DFT results

[transition-state theory on r2SCAN+rVV10] F-terminated amorphous SiO₂ (4.1 F nm⁻²), reaction SiMe3(NMe2) → SiMe3* + NMe2* (opening one of the surface's Si-O bonds; SiMe3(NMe2) = (dimethylamino)trimethylsilane), 1.45 nm² surface unit cell, gas-phase pressure of 10 Pa (remark: this method missed its lab check on sticking probabilities; an unconfirmed saddle; one patch of a glass that a learned potential made; the slab has a lower form; with estimated vibrations): Arrhenius activation energy of the reaction from the adsorbed state (250 °C) = 1.04 eV, log10 of the prefactor of the reaction from the adsorbed state in s⁻¹ (250 °C) = 10.4, log10 of the rate constant of the reaction from the adsorbed state in s⁻¹ (250 °C) = 0.4, log10 of the reverse rate constant in s⁻¹ (250 °C) = -3.9, log10 of the reaction probability per collision (250 °C) = -12.3